Simulation summary

We ran GGA-PBEsol on the AlGaN2(10-10) surface [R-3m, #166] (5.1 Å thick layer) and found that its work function is 4.1 eV.

When neutral v_{P} in a sheet of BP (supercell size: 32 atoms) is calculated with DFT-LDA, the work function is 4.6 eV.

When the NiBiP(100) surface [Pca21, #29] (12.0 Å thick layer) is calculated with GGA-PBE, the work function is 4.1 eV.

When the (001) surface of orthorhombic PtSi [Pnma] (11.9 Å film) is calculated with RPBE, the work function is 4.6 eV. In experiments on PtSi (Pnma), the work function is 5.4 eV (approximate mid-value of reported values).

We ran GGA-PBEsol on the (001) surface of C54 TiGe2 [Fddd] (6.6 Å film) and found that its work function is 4.1 eV.

We ran GGA-PBE on the ZrTaC2(11-20) surface [R-3m, #166] (9.6 Å thick layer) and found that its work function is 3.6 eV.

We ran GGA-PBE on the CaMgSi(11-20) surface [P-6m2, #187] (11.4 Å thick layer) and found that its work function is 3.8 eV.

When the (10-10) surface of AuCuSn2 [P-3m1] (11.2 Å film) is calculated with GGA-PBEsol, the work function is 4.3 eV.

We ran r²SCAN on the (110) surface of B2 ZrRu [Pm-3m] (13.7 Å film) and found that its work function is 4.2 eV.

We ran r²SCAN on the marcasite-type RuSb2(010) surface (6.7 Å thick layer) and found that its work function is 4.9 eV.

When the monoclinic Nb6C5(110) surface (13.6 Å thick layer) is calculated with GGA-PBEsol, the work function is 2.8 eV.

We ran WC on the (11-20) surface of AgAl [P-6m2] (4.4 Å film) and found that its work function is 4.2 eV.

When the MoRuP(10-10) surface [P-62m, #189] (10.5 Å thick layer) is calculated with GGA-PBE, the work function is 4.1 eV.

When the L11 NiCu(11-20) surface (3.7 Å thick layer) is calculated with GGA-PBEsol, the work function is 4.6 eV.

We ran GGA-PBE on the CuZnSe2(11-20) surface [R3m, #160] (4.0 Å thick layer) and found that its work function is 5.7 eV.

We ran GGA-PBE on a (100)-oriented surface of VO2(R) (11.5 Å thick layer) and found that its work function is 5.8 eV. Measurements on VO2 (P21/c) find a work function of 4.81 eV.

We ran optB86b-vdW on the B1 PbS(110) surface (10.4 Å thick layer) and found that its work function is 4.4 eV. In the lab, PbS (Fm-3m) shows a work function of 4.8 eV.

When the HfTi2N3(110) surface [I4/mmm, #139] (8.7 Å thick layer) is calculated with GGA-PBEsol, the work function is 2.5 eV.

We ran GGA-PBEsol on the MnP-type MoAs(001) surface (9.6 Å thick layer) and found that its work function is 4.7 eV.

We ran r²SCAN on the TaW(100) surface [Cmmm, #65] (9.6 Å thick layer) and found that its work function is 4.0 eV.

We ran r2SCAN+rVV10 on a thin (100)-oriented layer of Pt2GeSi (~10 Å thick ({110} of the parent tetragonal lattice), outermost Ge replaced by Sn) (remark: doubtful) and found that its work function is 4.4 eV.

When the CuP2(110) surface [P21/c, #14] (10.6 Å thick layer) is calculated with r²SCAN, the work function is 4.7 eV.

When the CrMoCN(11-20) surface [P3m1, #156] (4.2 Å thick layer) is calculated with DFT-LDA (remark: doubtful), the work function is 4.8 eV.

When the (001) surface of FeGa3 [P42/mnm] (13.2 Å film) is calculated with GGA-PBE (remark: doubtful), the work function is 4.4 eV.

We ran GGA-PBEsol on the CoAuSi2(010) surface [Pmn21, #31] (5.5 Å thick layer) and found that its work function is 5.1 eV.

When the (010) surface of W2MoGe2Si4 [Imm2] (19.6 Å film) is calculated with r²SCAN, the work function is 4.9 eV.

We ran GGA-PBE on the SrRu2As2(100) surface [I4/mmm, #139] (6.2 Å thick layer) and found that its work function is 3.6 eV.

When neutral Te_{Pb} in a sheet of PbSiCTe (supercell size: 36 atoms) is calculated with PW91 (remark: doubtful), the work function is 3.1 eV.

When the ZrNi4As2(001) surface [P42/mnm, #136] (7.4 Å thick layer) is calculated with GGA-PBEsol, the work function is 4.6 eV.

We ran r²SCAN on the (11-20) surface of TiNbCN [R3m] (6.1 Å film) and found that its work function is 3.7 eV.

We ran GGA-PBEsol on the orthorhombic NiGe(001) surface (11.5 Å thick layer) and found that its work function is 4.5 eV.

We ran r²SCAN on the Ni2PAs(010) surface [C2/m, #12] (8.7 Å thick layer) and found that its work function is 4.9 eV.